Computed values

1. gas-phase dissociative ionization e⁻ + iPr → C3H6 + H⁺ + 2 e⁻, parent molecule: isopropyl radical: ωB97M-V//ωB97X-D3(BJ) (remark: not checked against measurements) thermochemical threshold energy at 0 K 14.99 eV